Simulation summary

Within r2SCAN+U+rVV10, Cl4KMn (C2/c, #15) is found to have a valence-band separation Ev1 − Ev2 within the VBM spin channel of 0.00 eV.
Within r2SCAN, AlFeHf2 (P4/mmm, #123) is found to have a computed electronic band gap Eg with SOC included of 0.00 eV.